First-principles data

Task: estimate the PBEsol result for yttrium niobate (YNbO4) (P2_1, #4).
Answer: formation energy -3.22 eV per atom

Q: What does PBE+U give for Eu2AgGa10Si2 (P4/nbm, #125)?
A: The formation energy is -0.23 eV per atom.

Q: What does PBEsol give for mercury thiogallate (HgGa2S4) (P1, #1)?
A: The formation energy is -0.54 eV per atom.

Task: estimate the LAK result for PbZnO2 (P4/nmm, #129) (remark: doubtful: it includes the strain energy of another functional's geometry).
Answer: formation energy -1.39 eV per atom